{"formula": "AgIO₂F₂", "sg": "#63", "xc": "r²SCAN+rVV10", "field gradient Vzz (O) [×10²¹ V/m²]": 15.8, "field gradient's asymmetry (O)": 0.16, "quadrupole coupling size (O) [MHz]": 9.79, "highest NQR line (O) [MHz]": 2.92, "field gradient Vzz (F) [×10²¹ V/m²]": 14.1, "field gradient's asymmetry (F)": 0.20}